Formula	Space group	Method	Mean atomic volume [Å3/atom]
ZrMnCu4	F-43m	PET-OMat-S (machine-learned potential)	13.9
La2PdGa	P4/mmm	r2SCAN+SOC	25.8
WMoCr	P4/nmm	PBEsol	14.1
Bi3As5Te6	Pm	r2SCAN	30.4
Pb3STe2	C2/m	PET-MAD-S 1.6 (machine-learned potential)	32.3
PdPt3Cu2Al2	Fmm2	PBEsol	13.6
CrAl12	Im-3	MACE-MPA-0 (machine-learned potential)	16.1
zinc-blende MgSe	F-43m	MS1	26.6
Al2S2Se	I41md	r2SCAN	24.5
Hf2Zr4CO2	C2/m	r2SCAN	16.0
TiGeO4	C2/m	HSE06	10.8
Zn3CdHg2S6	P1	HSE06	22.7